Computed values

ordered Hf<sub>0.5</sub>Zr<sub>0.5</sub>O<sub>2</sub> (No. 7), Cr at the Hf position, polar orthorhombic phase, Hf and Zr in alternate (001) planes, charge 0, spin 1, about C1 symmetry, nucleus: Zr with 7 O at 2.04 to 2.33 Å, 3.34 Å from the atom with the most spin by r2SCAN on HSE06 geometries (remark: not checked against measurements) => ⁹¹Zr nuclear quadrupole coupling constant (NQCC) 21.8 MHz
zircon-type ZrSiO<sub>4</sub>, defect pair of an O monovacancy and a Si monovacancy, charge -3, spin 1/2, about Cs symmetry, nucleus: Zr with 7 O at 2.00 to 2.36 Å, 3.71 Å from the atom with the most spin by PBEsol on HSE06 geometries (remark: not checked against measurements; the sign means little, as η is near 1) => ⁹¹Zr nuclear quadrupole coupling constant (NQCC) -43.9 MHz
baddeleyite (zirconium dioxide), defect pair of Al at the Zr position and Ta at the Zr position, charge -1, spin 1/2, about C1 symmetry, nucleus: Zr with 7 O at 2.04 to 2.28 Å, 3.4 Å from the atom with the most spin by PBEsol on HSE06 geometries (remark: not checked against measurements) => ⁹¹Zr nuclear quadrupole coupling constant (NQCC) -19.2 MHz
monoclinic hafnia (No. 14), defect pair of Zr at the Hf position and the H interstitial, charge 0, spin 1/2, about C1 symmetry, nucleus: Zr with 7 O at 2.14 to 2.25 Å and 1 H at 2.34 Å, part of the defect and with the most spin by PBEsol on HSE06 geometries (remark: not checked against measurements; this charge is never the stable one) => ⁹¹Zr nuclear quadrupole coupling constant (NQCC) 13.7 MHz
wurtzite aluminum nitride, defect pair of S at the N position and Zr at the Al position, charge 0, spin 1, about C3v symmetry, nucleus: Zr with 4 N at 2.12 to 2.46 Å and 1 S at 2.43 Å, part of the defect and with the most spin by DD-PBE0 on HSE06 geometries (remark: not checked against measurements) => ⁹¹Zr nuclear quadrupole coupling constant (NQCC) -8.05 MHz